Simulation summary

Q: What does GGA-PBEsol give for ordered CaMg1.5Cd0.5Sb2 in Cm (remark: doubtful)?
A: The ε(0) is 18.7.

Task: estimate the N12 result for Na2MgSiSe4 in I-42m (cell parameters taken from Na2CdSiSe4).
Answer: ε(0) 13.5